compound; space group; case; method; remark; M_tot per cell [μB]; maximum spin magnetic moment on a single atom [μB]
In3GaAs3Sb; Pmm2; neutral vacancy on the Sb sublattice, cell size N_atoms = 32; PBEsol; doubtful: the moment doesn't fit the electron count, so bands are partly filled on this k-mesh; 0.677; 0.042